Calculated properties

TASK predicts that HfSn2S2Se4 (space group P3m1) has an effective mass of electrons of 0.53 m_0.

MACE-MPA-0 (machine-learned potential) predicts that Ag2Br2Cl2Hg (space group C2) has a mean atomic volume of 33.2 A^3/atom.

PBEsol gives O3RaTi (space group Pm-3m) (remark: doubtful: two programs disagree under PBEsol) a ΔH_f of -3.09 eV atom⁻¹.

PBEsol gives ordered InP0.5Sb0.5 (space group R3m) a mean atomic volume of 29.8 A^3/atom.

PBEsol gives MgScTa (space group P3m1) a minimum optical phonon frequency ω_min at the Γ point (imaginary modes negative) of 110.5 cm⁻¹, a phonon-limited basal-plane resistivity at room temperature of 48.64 uOhm cm, a phonon-limited resistivity along the c axis at room temperature of 160.0 uOhm cm and a 300 K electron mean free path of 4.595 nm.

HISS+SOC predicts that Ga2SSe3Zn (space group Cm) has an effective mass of electrons of 0.18 m_0.

rev-vdW-DF2 gives ε-InSe (space group P-6m2) (-2% uniaxial strain along [0001]) a mean atomic volume of 29.5 A^3/atom.

HSE06 predicts that AgAuGeMgS4 (space group I-4) has a computed bandgap energy of 1.88 eV.

PBEsol predicts that CoH6La (space group R-3m) has a shear modulus (VRH average) of 51.29 GPa, an E_VRH of 126.0 GPa, an elastic stiffness constant C11 of 165.1 GPa, an elastic stiffness constant C12 of 42.16 GPa and an elastic stiffness constant C13 of 42.14 GPa.

PBEsol predicts that MgHg6Te7 (space group R3m) has a minimum optical phonon frequency ω_min at the Γ point (imaginary modes negative) of 12.85 cm⁻¹.

SevenNet-0 (machine-learned potential) gives InNb6Ti (space group Pm-3) a polycrystalline longitudinal sound velocity of 5.275 km s⁻¹, a transverse acoustic velocity v_T in polycrystalline form of 2.466 km s⁻¹ and an elastic-constant Debye temperature T_D of 310.8 K.

r²SCAN gives Hg2InKSe4 (space group I222) (+1.5% shear strain between [100] and [010]) a static k value of 9.3.

BLYP predicts that BiIn3O7 (space group Cmcm) has an average DOS within approximately ±0.4 eV of the Fermi level of 0.209 states/eV per atom.

PBEsol gives Nb2WMoC4 (space group Cm) an elastic-constant Debye temperature T_D of 639.3 K.

HSE12s predicts that Al3CuNi2 (space group Cmmm) has a minimum optical phonon frequency ω_min at the Γ point (imaginary modes negative) of 82.36 cm⁻¹.

r²SCAN gives CuPd2V (space group P4/mmm) an elastic stiffness constant C13 of 154.6 GPa, an elastic stiffness constant C33 of 250.7 GPa, an elastic stiffness constant C44 of 102.9 GPa, a Poisson's ratio (Hill) of 0.329, a polycrystalline longitudinal sound velocity of 5.381 km s⁻¹ and a transverse acoustic velocity v_T in polycrystalline form of 2.715 km s⁻¹.

MACE-MPA-0 (machine-learned potential) predicts that TiHfZn4 (space group F-43m) has a minimum optical phonon frequency ω_min at the Γ point (imaginary modes negative) of 93.21 cm⁻¹.

TPSS predicts that Pd (space group Fm-3m) (+0.75% biaxial strain in the (111) plane) has a basal-plane resistivity scaling figure of merit (ρ_0λ) of 4.469 10⁻¹⁶ Ω m², a c-axis resistivity–mean free path product of 3.990 10⁻¹⁶ Ω m², a strain-induced change in total energy of 1.528 meV per atom and a mean in-plane stress (negative in compression) of 2.129 GPa.

evGW0@r²SCAN gives HfO2 (space group Pca2_1) (-4.5% uniaxial strain along [001]) a computed bandgap energy of 6.33 eV. Experiment gives HfO2 (phase not stated) a band gap of 6.0 eV (gate oxide).

rVV10 predicts that OSn (space group Pca2_1) has a ΔH_f of -1.42 eV atom⁻¹. In experiments on OSn (P4/nmm), the formation enthalpy is -280.7 kJ/mol, or -1.455 eV/atom (298 K).

BLYP+D3(BJ) predicts that ordered Sr0.5Ca0.5O2 (space group P2/c) has a shear modulus (VRH average) of 38.67 GPa, an E_VRH of 100.5 GPa, a highest zone-center phonon frequency of the computed cell of 811.8 cm⁻¹, a mixing enthalpy with respect to C2/c SrO2 and C2/c CaO2 of 12.79 meV per atom, a Poisson's ratio (Hill) of 0.299 and a polycrystalline longitudinal sound velocity of 5.997 km s⁻¹.

PBEsol gives CuSnZr (space group P6_3mc) a mean atomic volume of 18.3 A^3/atom.

r²SCAN predicts that Ca2PdSe (space group R-3m) has a ρ of 4.266 g/cm3, a ⟨d_NN⟩ of 2.954 Å, a unit cell dimension a of 4.143 Å, a c-axis length of 20.87 Å and a mean distance between the calcium site and the 6 closest atoms of 2.957 Å.

HSE06 predicts that AlFrS2 (space group C2/c) has an effective mass of electrons of 0.30 m_0.